- α-cristobalite SiO<sub>2</sub>(101) with 4.9 single Si-OH groups per nm², reaction O-Hf(OMe)3* + H2O → O-Hf(OH)(OMe)2* + MeOH (co-reactant's ligand exchange; following O-H* + Hf(OMe)4 → O-Hf(OMe)3* + MeOH; the grafted Hf is bonded to one O and one OH of the surface), 1.63 nm² supercell: ωB97M-V//r2SCAN+rVV10 (remark: r2SCAN+rVV10 missed its lab check on barriers) activation barrier from the adsorbed state 0.41 eV, saddle-point energy relative to the separated reactants -0.48 eV, barrier for the back reaction of the adsorbed products 0.33 eV, overall reaction barrier, maximum energy rise from any state to a subsequent state, including product desorption 0.92 eV